Simulation summary

[r2SCAN meta-GGA] monoclinic C8 Hf1 Mo2 Ta1 Zr4 (space group C2/m), -2% (001) biaxial strain: near-Fermi-level density of states (DOS, window half-width ≈ 0.4 eV) = 0.311 states/eV per atom, strain energy = 17.68 meV atom⁻¹, average in-plane normal stress (+ tensile, − compressive) = -12.07 GPa
[mBEEF] tetragonal Hf2 Mn1 Pt9 (space group P4/mmm), ferromagnetic: near-Fermi-level density of states (DOS, window half-width ≈ 0.4 eV) = 0.495 states/eV per atom, spin polarization near EF = 17.40 %, maximum spin magnetic moment on a single atom = 4.224 Bohr magnetons